{"formula": "monoclinic BaMnSO", "sg": "#11", "xc": "GGA-PBEsol", "electron effective mass [electron masses]": 0.93}
{"formula": "Li2AcAlSe3S", "sg": "Cm", "xc": "r2SCAN meta-GGA", "electron effective mass [electron masses]": 0.74}
{"formula": "orthorhombic Mg₂SnZnO₄", "sg": "#25", "xc": "SG4", "electron effective mass [electron masses]": 0.34}
{"formula": "CdZn5STe4Se", "sg": "Cm", "xc": "GGA-PBEsol", "electron effective mass [electron masses]": 0.10}
{"formula": "monoclinic PbTa₂O₆ (lead metatantalate)", "sg": "#12", "xc": "LDA+U", "electron effective mass [electron masses]": 0.89}
{"formula": "tetragonal BaAu₂O₂", "sg": "#141", "xc": "PBEsol+U", "electron effective mass [electron masses]": 0.31}
{"formula": "tetragonal BeMgSnSiP₄", "sg": "#82", "xc": "r2SCAN meta-GGA", "electron effective mass [electron masses]": 0.31}
{"formula": "Cd6S5Se", "sg": "P3m1", "xc": "HSE06 hybrid DFT", "electron effective mass [electron masses]": 0.16}
{"formula": "monoclinic CsRbLi₂Mg₂O₄", "sg": "#8", "xc": "GGA-PBEsol", "electron effective mass [electron masses]": 0.39}
{"formula": "tetragonal In₂GaAl₂As₅", "sg": "#119", "xc": "r2SCAN meta-GGA", "electron effective mass [electron masses]": 0.07}
{"formula": "Be2Mg2SeTe3", "sg": "P-4m2", "xc": "HSE06 hybrid DFT", "electron effective mass [electron masses]": 0.32}
{"formula": "LuBiV2O8", "sg": "I-4m2", "xc": "MVS", "electron effective mass [electron masses]": 1.62}
{"formula": "cubic MgZrRhAl", "sg": "#216", "xc": "mBJ", "electron effective mass [electron masses]": 0.75}
{"formula": "orthorhombic Al₃AsSb₂", "sg": "#25", "xc": "HSEsol", "electron effective mass [electron masses]": 0.21}
{"formula": "NaRhTe2", "sg": "P-3m1", "xc": "SCAN+rVV10", "electron effective mass [electron masses]": 0.21}
{"formula": "tetragonal SrLa₂ZnO₅", "sg": "#140", "xc": "PBEsol+D3(BJ)", "electron effective mass [electron masses]": 0.87}